Calculated properties

- Li₄Bi₂O₅ in P-1, triclinic: r²SCAN average QTAIM charge of Li 0.89 e, average QTAIM charge of Bi 1.67 e, average QTAIM charge of O -1.38 e
- Ba2GaO3F in P4/nmm: r²SCAN average QTAIM charge of Ba 1.58 e, average QTAIM charge of Ga 1.90 e, average QTAIM charge of O -1.39 e, average QTAIM charge of F -0.87 e
- Ag2Mn2InS6 in C2/m: r²SCAN average QTAIM charge of Ag 0.55 e, average QTAIM charge of Mn 1.35 e, average QTAIM charge of In 1.42 e, average QTAIM charge of S -0.87 e
- Ti₄NbN in C2/c, monoclinic: r²SCAN average QTAIM charge of Ti 0.79 e, average QTAIM charge of Nb -1.18 e, average QTAIM charge of N -1.99 e
- ZrCrB₄ in Cmmm, orthorhombic: r²SCAN average QTAIM charge of Zr 1.82 e, average QTAIM charge of Cr 0.87 e, average QTAIM charge of B -0.67 e
- ScMg₃ in P4/mmm, tetragonal: r²SCAN average QTAIM charge of Sc 0.86 e, average QTAIM charge of Mg -0.29 e
- Ca₄YTe₅ in I4/mmm, tetragonal: r2SCAN+rVV10 average QTAIM charge of Ca 1.45 e, average QTAIM charge of Y 1.71 e, average QTAIM charge of Te -1.51 e
- TiNi₄Pt₃ in I4/mmm, tetragonal: r²SCAN average QTAIM charge of Ti 1.54 e, average QTAIM charge of Ni 0.08 e, average QTAIM charge of Pt -0.62 e
- C₈H₁₂CdN₆O₄S₂ in P2₁/c, monoclinic: r2SCAN+rVV10 average QTAIM charge of Cd 1.29 e, average QTAIM charge of C 0.65 e, average QTAIM charge of O -1.26 e, average QTAIM charge of N -1.35 e, average QTAIM charge of H 0.58 e, average QTAIM charge of S -0.21 e
- MgHf₃Ru₂ in P4/mmm, tetragonal: r²SCAN average QTAIM charge of Mg 1.43 e, average QTAIM charge of Hf 0.93 e, average QTAIM charge of Ru -1.81 e
- NbCoSi in Pnma, orthorhombic: r²SCAN average QTAIM charge of Nb 1.18 e, average QTAIM charge of Co -0.65 e, average QTAIM charge of Si -0.53 e
- ScCrCo₂Sb₂ in Pmn2₁, orthorhombic: r²SCAN average QTAIM charge of Sc 1.52 e, average QTAIM charge of Cr 0.81 e, average QTAIM charge of Co -0.65 e, average QTAIM charge of Sb -0.51 e
- Mg2Pd8Bi in C2/m: r²SCAN average QTAIM charge of Mg 1.60 e, average QTAIM charge of Pd -0.48 e, average QTAIM charge of Bi 0.64 e
- Nb₂Ru₅SiB₂ in P4/mbm, tetragonal: r²SCAN average QTAIM charge of Nb 1.37 e, average QTAIM charge of Ru -0.54 e, average QTAIM charge of Si 0.53 e, average QTAIM charge of B -0.29 e
- SrAl₂Ge₂ in Pnma, orthorhombic: r²SCAN average QTAIM charge of Sr 1.43 e, average QTAIM charge of Al 1.70 e, average QTAIM charge of Ge -2.42 e
- Ca₈Mg₂Ag in C2/m, monoclinic: r²SCAN average QTAIM charge of Ca 1.10 e, average QTAIM charge of Mg -2.85 e, average QTAIM charge of Ag -3.10 e
- C14H32CaN10O16 in P-1: r2SCAN+rVV10 average QTAIM charge of Ca 1.68 e, average QTAIM charge of C 1.04 e, average QTAIM charge of O -1.20 e, average QTAIM charge of N -1.12 e, average QTAIM charge of H 0.44 e
- Ag₂ScTe₃ in P2₁/m, monoclinic: r2SCAN+rVV10 average QTAIM charge of Ag -0.01 e, average QTAIM charge of Sc 1.63 e, average QTAIM charge of Te -0.53 e
- RbK₃As₂O₅ in Cm, monoclinic: r²SCAN average QTAIM charge of Rb 0.84 e, average QTAIM charge of K 0.85 e, average QTAIM charge of As 1.61 e, average QTAIM charge of O -1.32 e
- K₂NaInCl₆ in P2₁/c, monoclinic: r2SCAN+rVV10 average QTAIM charge of K 0.87 e, average QTAIM charge of Na 0.88 e, average QTAIM charge of In 1.76 e, average QTAIM charge of Cl -0.73 e
- Cs₃Ce₂AcSe₆ in C2/m, monoclinic: r2SCAN+rVV10 average QTAIM charge of Cs 0.78 e, average QTAIM charge of Ce 1.83 e, average QTAIM charge of Ac 2.00 e, average QTAIM charge of Se -1.33 e
- VCr₃Pd₁₂ in P4/mmm, tetragonal: r²SCAN average QTAIM charge of V 1.29 e, average QTAIM charge of Cr 1.01 e, average QTAIM charge of Pd -0.36 e
- Ca6P3N in R-3: r2SCAN+rVV10 average QTAIM charge of Ca 1.41 e, average QTAIM charge of P -2.13 e, average QTAIM charge of N -2.08 e
- Li₃MnV(PO₄)₃ in P-1, triclinic: r2SCAN+U average QTAIM charge of Li 0.91 e, average QTAIM charge of Mn 1.62 e, average QTAIM charge of V 2.33 e, average QTAIM charge of P 3.88 e, average QTAIM charge of O -1.53 e